DFT results

- Ti solute at the Σ13 (31-40)/[0001] symmetrical tilt grain boundary of hcp Ru, one solute per 0.83 nm² of boundary area: r2SCAN meta-GGA (remark: not checked against measurements; the host has moments that may be an artifact) surface segregation energy from a substitutional site in bulk Ru, solute left at its as-cleaved site (negative if bound) -0.65 eV
- copper at the coincidence-lattice interface of ruthenium (0001) with the nitrogen-terminated (111) face of TiN, one solute atom per 1.01 nm², with TiN strained 0.3% and 0.3% to fit a 16:13 surface-cell match at 13.9° rotation: r2SCAN meta-GGA (remark: not checked against measurements; an idealized interface, with no sites tried inside the TiN) surface segregation energy E_seg^surf relative to substitution in bulk Ru, solute on the Ru fracture surface (negative if bound) -0.81 eV